InP(110) (initially clean) + 4.1 HCl(ads) per nm² (periodic surface cell, 1.47 nm² in area) was studied in r²SCAN+rVV10 (remark: from a provisional projection), where its mean ICOHP of the intact back bonds to P before the modification (surface In bonded to 1 Cl of the added atoms) equals -4.89 eV and its mean ICOHP of the intact back bonds to P after the modification (surface In bonded to 1 Cl of the added atoms) equals -4.42 eV.